Q: What does PBEsol+D3(BJ) give for B2AsSb(11-20) surface (P3m1) (5.3 Å film)?
A: The theoretical VBM–CBM gap is 0.00 eV.

Task: estimate the GGA-PBEsol result for Ti3MoN2(100) surface (Imm2) (6.2 Å film).
Answer: theoretical VBM–CBM gap 0.00 eV

Q: What does HSE06@PBE give for HfZrSn2O8 (P222)?
A: The theoretical VBM–CBM gap is 4.44 eV.

Task: estimate the PBE0@PBE result for In2SnSiO7 (Cm).
Answer: theoretical VBM–CBM gap 4.44 eV

Q: What does GGA-PBE give for AuPt(110) surface (P4/mmm) (11.9 Å film)?
A: The theoretical VBM–CBM gap is 0.00 eV.
Experimentally, bulk Au0.5Pt0.5 (alloy) has a band gap of 0 eV (metallic, no gap).

Q: What does GGA-PBEsol give for VWCN(11-20) surface (R3m) (6.0 Å film)?
A: The theoretical VBM–CBM gap is 0.00 eV.

Q: What does HSE06@PBE give for CdAs(010) surface (Pbca) (3.9 Å film)?
A: The theoretical VBM–CBM gap is 1.30 eV.

Task: estimate the PBE+D3(BJ) result for the (100) surface of GaAl4Sb5 (Imm2) (4.3 Å film).
Answer: theoretical VBM–CBM gap 1.47 eV
Measurements on Al0.8Ga0.2Sb (alloy, F-43m) find a band gap of 1.49 eV (300 K, cast ingot, p-type 8.6e17 to 2.8e18 cm-3, optical).